When Li₂CdSiSe₄ in I4̄, no. 82 (uniaxial strain ε = -0.8% along [100]) is calculated with DFT (r2SCAN) (remark: without LO-TO splitting), the highest zone-center phonon frequency is 412 cm-1. When W3NbSi8 in P4/mmm is calculated with PET-OMAD-S (machine-learned potential) (remark: without LO-TO splitting), the highest zone-center phonon frequency is 423 cm-1. When Sr₄O₃F₂ in C2/m, no. 12 is calculated with PET-OMAD-S (machine-learned potential) (remark: without LO-TO splitting), the highest zone-center phonon frequency is 404 cm-1. We ran DFT-LDA on WC-type zirconium monotelluride (remark: without LO-TO splitting) and found that its highest zone-center phonon frequency is 217 cm-1. We ran vdW-DF-C09 on SrPtGa in P-6m2 (remark: without LO-TO splitting) and found that its highest zone-center phonon frequency is 193 cm-1. We ran MACE-MPA-0 (machine-learned potential) on YNiHgSi₂ in I4̄m2, no. 119 (remark: without LO-TO splitting) and found that its highest zone-center phonon frequency is 443 cm-1. When HfZrIn in I4mm, no. 107 is calculated with DFT (PBEsol) (remark: without LO-TO splitting), the highest zone-center phonon frequency is 170 cm-1. When In₃GaAlN₅ in R3m, no. 160 (biaxial ε∥ = -1.5%, (101̄0) plane) is calculated with DFT (r2SCAN) (remark: without LO-TO splitting), the highest zone-center phonon frequency is 802 cm-1.